At the RPBE at r2SCAN's lattice level, a Mg–P defect pair (Mg_Si–P_Si) in 4H-silicon carbide (P63mc) (4H polytype, charge 0, C1 symmetry, atom: the defect's P, with 4 C as neighbours) shows a single-atom (Einstein) wavenumber (stiffest axis, with all other atoms held) of 553 cm-1.